Simulation summary

| crystal | space group | case | measured | method | result |
|---|---|---|---|---|---|
| Dy₅Ru₂Te₂ | Cmce, No. 64 | - | - | DFT (r2SCAN) | phonon mean free path at 50% cumulative lattice thermal conductivity at 300 K (BTE, r2SCAN) 3.7 nm; Γ_4ph/Γ_total of heat-carrying phonons (r2SCAN, 300 K) 5.8 % |
| LiSrIn4 | Immm | (110) surface | - | DFT (r2SCAN) | E_surf 0.62 J m⁻² |
| MnAl2O4 | Imma | - | - | DFT (r2SCAN) | volume per atom 9.8 Å³ per atom |
| AlN | - | - | refractive index = 2.15 (wurtzite, 300 K, infrared) | r2SCANh, of the electrons alone, at long wavelengths | n_max − n_min 0.044; index of refraction 2.023 |